Calculated properties

We ran r²SCAN on Sc at the Σ5 (210)[001] symmetric tilt grain boundary of Ir (fcc) (taking the place of iridium atoms, 3.03 solute atoms per square nanometre) and found that its shortest Sc-Ir distance is 2.86 Å, its Bader charge of the Sc solute is 1.69 e and its expansion normal to the boundary, relative to the clean one is 0.12 Å.